Computed values

r²SCAN gives CrCu₄Sn [F4̄3m] a computed band gap with spin-orbit coupling of 0.00 eV.

r²SCAN gives HfTaCu2Si4 [P4mm] a computed band gap with spin-orbit coupling of 0.00 eV.

HSE06 predicts that Au₃Sb [Cmcm] has a computed band gap with spin-orbit coupling of 0.00 eV.

r²SCAN gives Ba4AgAu [P4/mmm] a computed band gap with spin-orbit coupling of 0.00 eV.

HSE06 gives Co2AuSe4 [Fd-3m] a computed band gap with spin-orbit coupling of 0.00 eV.

r²SCAN predicts that MnAgAu2 [Fm-3m] has a computed band gap with spin-orbit coupling of 0.00 eV.

r²SCAN predicts that Hf4CoAg [P4/mmm] has a computed band gap with spin-orbit coupling of 0.00 eV.

r²SCAN gives HfCo₄Al₃ [P4/mmm] a computed band gap with spin-orbit coupling of 0.00 eV.